Li3Sb (P63/mmc): theory against experiment

### Density
| source | value | notes |
|---|---|---|
| DFT-LDA | 3.234 g/cm³ | calculated |
| HSE06+D3 | 3.36 g/cm³ | calculated |
| measured | 2.96 g/cm³ | α, Na3As type, high-temperature modification |
| measured | 2.98 g/cm³ | α, Na3As type, X-ray density |

### Lattice constant c
| source | value | notes |
|---|---|---|
| DFT-LDA | 8.115 Å | calculated |
| measured | 8.31 Å | Na3As type |